Computed values

BaZnOSe [Cmcm]
functional: DFT (LDA)
remark: doubtful: it includes the strain energy of another functional's geometry
formation energy from the elements: -1.9 eV atom⁻¹

IrSnSe$_{4}$ [C2/m, no. 12]
functional: DFT (r2SCAN)
remark: doubtful: it includes the strain energy of another functional's geometry
formation energy from the elements: -0.4 eV atom⁻¹

GeSi$_{3}$C$_{3}$Sn [Pm, no. 6]
functional: rSCAN
remark: doubtful: it includes the strain energy of another functional's geometry
formation energy from the elements: 0.2 eV atom⁻¹

CsKGaCl$_{5}$ [Imm2, no. 44]
functional: r2SCAN+D3(BJ)-ATM
formation energy from the elements: -1.9 eV atom⁻¹

CsNaPH [P3m1, no. 156]
functional: RPA@r2SCAN
formation energy from the elements: -0.4 eV atom⁻¹

RbAcSeTe [R3m]
functional: BEEF-vdW
formation energy from the elements: -1.7 eV atom⁻¹

ZrFe$_{4}$Pd [F$\bar{4}$3m, no. 216]
functional: DFT-PBEsol
formation energy from the elements: -0.2 eV atom⁻¹

YSbO3 [R3m]
functional: DFT-PBEsol
formation energy from the elements: -2.4 eV atom⁻¹

YVSe4 [I41/a]
functional: DFT-PBEsol
formation energy from the elements: -0.9 eV atom⁻¹

LaGaTe$_{2}$ [Pmc2$_{1}$, no. 26]
functional: DFT (LDA)
formation energy from the elements: -1.1 eV atom⁻¹

Rb$_{2}$PdF$_{2}$Br$_{2}$ [Pmm2, no. 25]
functional: TM
formation energy from the elements: -1.8 eV atom⁻¹

LaNi3Ag2 [Cmmm]
functional: DFT (LDA)
remark: doubtful: it includes the strain energy of another functional's geometry
formation energy from the elements: -0.2 eV atom⁻¹